Simulation summary

compound  symmetry  functional  near-Fermi-level density of states (DOS, window half-width ≈ 0.4 eV) [states/eV per atom]
V3Ni4Si4  Immm  PBEsol  0.855